Computed values

[r²SCAN] Gd1 Ni1 Si2 [Cmcm, #63], (1 1 0) slab: E_vac − E_F = 3.17 eV
[r²SCAN] H2 Sn3 Ti7 [Cmmm, #65], (0 1 0) slab: E_vac − E_F = 4.01 eV